Calculated properties

Crystal  Symmetry  System  Functional  Result
Cu4Si  Im-3m  -  hybrid DFT (HSE06)  density of states within about 0.2 eV of the Fermi level 0.143 states/eV per atom
Cu3Au-type Pt$_3$In  -  +1.6% isotropic strain within the (111) plane  r2SCAN-L  density of states within about 0.2 eV of the Fermi level 0.795 states/eV per atom; mean Fermi velocity 3.844 10⁵ m/s; energy relative to the unstrained cell 6.775 meV/atom; mean in-plane stress, positive in tension 4.093 GPa